Calculated properties

When Sn_Zr in m-O₂Zr (q = -2) is calculated with DFT (r2SCAN), the Bader charge of Zr (mean over 4 atoms 3.5 Å from the defect's centre) is 2.65 e, the Bader charge of Zr (mean over 2 atoms 3.6 Å from the defect's centre) is 2.65 e, the Bader charge of O (one atom 3.6 Å from the defect's centre) is -1.31 e, the Bader charge of Zr (one atom 3.9 Å from the defect's centre) is 2.63 e, the Bader charge of O (one atom 4.4 Å from the defect's centre) is -1.30 e and the Bader charge of O (one atom 4.5 Å from the defect's centre) is -1.36 e.
When F_O in O₄SiZr in I4₁/amd (charge +1, atom: Zr with 7 O at 2.04 to 2.30 Å and 1 F at 2.31 Å, 2.3 Å from the defect) is calculated with DFT (r2SCAN), the Bader charge of Zr (ground state) is 2.74 e and the change in the Bader charge of Zr (from the perfect crystal) is -0.01 e.
When Si on Hf's site next to Si on Hf's site in HfZrO4 in Pc (polar orthorhombic phase, Hf and Zr in alternate (001) planes, charge 0) is calculated with DFT (r2SCAN), the Bader charge of Zr (one atom 4.9 Å from the defect's centre) is 2.68 e, the Bader charge of O (one atom 4.9 Å from the defect's centre) is -1.30 e, the Bader charge of Zr (one atom 5.3 Å from the defect's centre) is 2.66 e and the Bader charge of O (one atom 5.9 Å from the defect's centre) is -1.32 e.
When a Zr atom (bonded to 7 O at 2.10 to 2.27 Å; 5.0 Å into the orthorhombic Hf0.5Zr0.5O2 from the electrode's outer plane that the polarization points towards) in a stack of TiN(111)/orthorhombic Hf₀.₅Zr₀.₅O₂/TiN(111) stack with 5.6 additional O atoms per nm² is calculated with DFT (r2SCAN) (remark: one small model of the interface; the oxide has a head-to-head domain wall), the Bader charge of Zr (ground state) is 2.27 e.